{"formula": "Ba2Sb2O7", "sg": "Imma", "xc": "DFT (r2SCAN)", "wavenumber of the lowest-lying optical phonon at the Brillouin zone centre (negative if imaginary) [cm⁻¹]": 41.97}
{"formula": "D03 Fe3Ga", "sg": "Fm-3m", "case": "P = 4 GPa", "xc": "DFT (PBEsol)", "wavenumber of the lowest-lying optical phonon at the Brillouin zone centre (negative if imaginary) [cm⁻¹]": 222.7}
{"formula": "C3Si5Ge8", "sg": "R3m", "xc": "DFT (PBEsol)", "wavenumber of the lowest-lying optical phonon at the Brillouin zone centre (negative if imaginary) [cm⁻¹]": 43.04}
{"formula": "NaLi2V3O6", "sg": "Cm", "xc": "PET-OMAD-S (machine-learned potential)", "wavenumber of the lowest-lying optical phonon at the Brillouin zone centre (negative if imaginary) [cm⁻¹]": 219.7}
{"formula": "BaCdSn", "sg": "P6_3mc", "xc": "DFT (PBEsol)", "wavenumber of the lowest-lying optical phonon at the Brillouin zone centre (negative if imaginary) [cm⁻¹]": 53.93}
{"formula": "LaHg3Al", "sg": "I4mm", "case": "-1% isotropic strain within the (001) plane", "xc": "SevenNet-l3i5 (machine-learned potential)", "wavenumber of the lowest-lying optical phonon at the Brillouin zone centre (negative if imaginary) [cm⁻¹]": 24.18}
{"formula": "AuInTe4", "sg": "C2/m", "case": "-3% isotropic strain within the (001) plane", "xc": "PET-OMat-S (machine-learned potential)", "wavenumber of the lowest-lying optical phonon at the Brillouin zone centre (negative if imaginary) [cm⁻¹]": 10.47}
{"formula": "SrTi2Ir3", "sg": "P4/mmm", "case": "keeping the LaTi2Ir3 lattice", "xc": "DFT (PBEsol)", "wavenumber of the lowest-lying optical phonon at the Brillouin zone centre (negative if imaginary) [cm⁻¹]": 64.80}
{"formula": "stannite Cu2HgSiTe4", "sg": "I-42m", "case": "uniaxial [100] strain of +1.6%, laterally clamped", "xc": "DFT (r2SCAN)", "wavenumber of the lowest-lying optical phonon at the Brillouin zone centre (negative if imaginary) [cm⁻¹]": 36.48}
{"formula": "2H-WTe2", "sg": "P63/mmc", "case": "-0.8% uniaxial strain along [0001]", "xc": "r2SCAN+rVV10", "wavenumber of the lowest-lying optical phonon at the Brillouin zone centre (negative if imaginary) [cm⁻¹]": 22.96}
{"formula": "BaMgAsBr", "sg": "P4/nmm", "case": "-1% isotropic strain within the (110) plane", "xc": "DFT (r2SCAN)", "wavenumber of the lowest-lying optical phonon at the Brillouin zone centre (negative if imaginary) [cm⁻¹]": 45.28, "one-third of the trace of the high-frequency dielectric tensor": 6.243, "directionally averaged long-wavelength refractive index": 2.499}
{"formula": "Cu2GaAlSeS3", "sg": "P1", "xc": "GAM", "wavenumber of the lowest-lying optical phonon at the Brillouin zone centre (negative if imaginary) [cm⁻¹]": 65.83}
{"formula": "AgCu4Sn", "sg": "F-43m", "xc": "MACE-MPA-0 (machine-learned potential)", "wavenumber of the lowest-lying optical phonon at the Brillouin zone centre (negative if imaginary) [cm⁻¹]": 60.97}
{"formula": "dititanium nitride", "sg": "Pnnm", "case": "keeping the Hf2N lattice", "xc": "hybrid DFT (HSE06)", "wavenumber of the lowest-lying optical phonon at the Brillouin zone centre (negative if imaginary) [cm⁻¹]": 111.7}
{"formula": "nickel orthosilicate", "sg": "Fd-3m", "case": "+3% biaxial strain parallel to (111), zero out-of-plane strain", "xc": "DFT (r2SCAN)", "wavenumber of the lowest-lying optical phonon at the Brillouin zone centre (negative if imaginary) [cm⁻¹]": 147.0}
{"formula": "CsRbPdH2", "sg": "R3m", "xc": "PET-OMat-S (machine-learned potential)", "wavenumber of the lowest-lying optical phonon at the Brillouin zone centre (negative if imaginary) [cm⁻¹]": 51.76}